COOH adsorbed on Ru(0001) precovered with 1.3 dmpd per nm², 1.59 nm² cell, dmpd: 2,4-dimethylpentadienyl by RPBE//rev-vdW-DF2 (remark: the same calculation in rev-vdW-DF2 missed its lab check on clean surfaces) → ΔEf (vs. H2O(g), CH4(g), H2(g)) 1.86 eV
CCHCHCO adsorbed on Ir(100) by optB88-vdW//rev-vdW-DF2 (remark: the same calculation in rev-vdW-DF2 missed its lab check) → ΔEf (vs. CH4(g), H2O(g), H2(g)) 3.82 eV
Si substituting for Al near the a-Al2O3/a-InGa3Zn2O8 interface, 0.3 Å into the amorphous InGa3Zn2O8 from interface 1, at a site bonded to 5 O, Fermi level at the VBM of amorphous InGa3Zn2O8, against Si and fcc Al by HISS (remark: one site in one model; a hybrid's energy for a metal is a doubtful reference; not checked against measurements) → E_f (q = +1) -3.03 eV
SiH3SiH2SiH2 adsorbed on Si-terminated NbSi2(10-12) precovered with 13.7 Si per nm², 1.53 nm² cell by RPBE//rev-vdW-DF2 (remark: the same calculation in rev-vdW-DF2 missed its lab check on clean surfaces; the layer has a lower arrangement that the search missed) → ΔEf [SiH4(g)/H2(g) reference] -0.02 eV
RhCl_ad on the RhAl(110) facet terminated by both Al and Rh and already bearing AlCl at a surface density of 5.9 nm⁻², 1.01 nm² cell by r2SCAN+rVV10//rev-vdW-DF2 (remark: the same calculation in rev-vdW-DF2 missed its lab check on clean surfaces; an adsorbed state may be short-lived) → E_f [reference phases: Rh(s), HCl(g), H2(g)] -1.95 eV, weakening of adsorption relative to the clean surface (positive if weaker) -1.71 eV
C vacancy near the SiO2/4H-SiC(11-20) interface, 2.3 Å into the 4H-SiC from interface 1, at a site bonded to 4 Si, Fermi level at the VBM of 4H-SiC, against graphite by r2SCAN meta-GGA (remark: one site in one model; the carrier is trapped on other atoms nearby; involves a charge that breaks a bond of the interface's own; not checked against measurements) → E_f (q = +1) 1.91 eV, E_f (q = 0) 2.87 eV
CH2CHN(CH2)CH2 adsorbed on the (10-11) facet of Ni2Al3 with Al as the terminating layer by RPBE//rev-vdW-DF2 (remark: the same calculation in rev-vdW-DF2 missed its lab check) → ΔEf (vs. CH4(g), NH3(g), H2(g)) 4.53 eV
SiHF2 on Rh(100) by r2SCAN+rVV10//rev-vdW-DF2 (remark: the same calculation in rev-vdW-DF2 missed its lab check) → ΔEf (vs. HF(g), SiH4(g), H2(g)) -3.98 eV
SiH2I adsorbed on the F-precovered (14.5 nm⁻²), Si-terminated (112) surface of tetragonal WSi2, 1.24 nm² cell by r2SCAN+rVV10//rev-vdW-DF2 (remark: the same calculation in rev-vdW-DF2 missed its lab check on clean surfaces; the surface itself rearranges; the layer rearranges into a lower form than its reference; the layer has a lower arrangement that the search missed; may include a further rebuilding of the surface) → ΔEf (vs. SiH4(g), HI(g), H2(g)) -0.58 eV
Cu(CF2C(O)CHC(CF3)O)(hfac) adsorbed on Al/Cu-terminated η2-CuAl(001) (axes b < c < a), hfac: hexafluoroacetylacetonate by optB88-vdW//rev-vdW-DF2 (remark: the same calculation in rev-vdW-DF2 missed its lab check; some starts fell apart, so it may be short-lived) → formation energy relative to Cu(s), H2O(g), CH4(g), HF(g) and H2(g) 13.86 eV
CH3O adsorbed on Mo(321) precovered with 6.3 I per nm², 1.11 nm² cell by RPBE//rev-vdW-DF2 (remark: the same calculation in rev-vdW-DF2 missed its lab check on clean surfaces) → ΔEf (vs. CH4(g), H2O(g), H2(g)) 0.76 eV, weakening of adsorption relative to the clean surface (positive if weaker) 0.93 eV
AlH(MeCp) adsorbed on Al-terminated D023-ZrAl3(110) by rev-vdW-DF2 (remark: this method missed its lab check) → E_f [reference phases: Al(s), CH4(g), H2(g)] 4.99 eV